DFT results

Task: estimate the PBEsol on HSE06 geometries result for F on O's site next to interstitial F in monoclinic ZrO2 [P21/c] (charge -1, spin 1/2, on the O site with 3 Zr at a mean 2.09 Å, about C1 symmetry, nucleus: F with 3 Zr at 2.19 to 2.34 Å, 1 F at 2.27 Å and 1 O at 2.39 Å, part of the defect, 2.31 Å from the atom with the most spin).
Answer: site spin magnetisation (Voronoi-cell integration) 0.013 electrons

Task: estimate the PBEsol on rescaled r2SCAN geometries result for a free-standing 0.56 nm diameter [10-10] nanowire of Re [P63/mmc] (8 atoms per repeat, 300 K, current along the wire) (remark: not checked against measurements).
Answer: ballistic-limit conductance (chemical potential shift Δμ = -0.2 eV) 3.59 G₀, ballistic-limit conductance (chemical potential shift Δμ = -0.1 eV) 2.82 G₀, ballistic-limit conductance (chemical potential shift Δμ = +0.1 eV) 5.29 G₀ and ballistic-limit conductance (chemical potential shift Δμ = +0.2 eV) 3.71 G₀

Task: estimate the r2SCAN result for Mn on Ti's site at the coherent twin boundary through the cations on (111) in titanium(III) nitride (TiN) [Fm-3m].
Answer: Bader charge on Mn at the site closest to the fault plane 1.17 e, d<sub>NN</sub>(Mn), site closest to fault plane 2.213 Å, Q<sub>Bader</sub>(Mn), far from the fault 1.35 e, Mn nearest-neighbour distance far from the fault plane 2.15 Å and relaxation volume at a bulk-like site far from the fault plane 1.0 Å3

Task: estimate the rev-vdW-DF2 result for HCO adsorbed on Al/Cu-terminated η2-CuAl (001) (b < c < a axis convention) (remark: this method missed its lab check).
Answer: formation energy (gas-phase references: CH<sub>4</sub>, H<sub>2</sub>O, H<sub>2</sub>) 1.05 eV